crystal; symmetry; system; method; lowest optical phonon at the zone centre (negative if imaginary) [cm⁻¹]
Ta3In; P4/mmm, tetragonal; (100) plane strained biaxially by -1.2%; DFT-r2SCAN; 110.5
Ta2WO8; Cm, monoclinic; -; HISS; -225.3